Formula & Functional & Remark & ε$_s$ \\
\hline
amorphous silicon lanthanum oxynitride (Si$_{0.94}$La$_{0.06}$O$_{0.826}$N$_{0.763}$) & r²SCAN & a learned potential made the glass & 7.258 \\
amorphous InZnSnO$_x$ (In:Zn:Sn = 39:32:29) & r²SCAN & a learned potential made the glass & 15.765 \\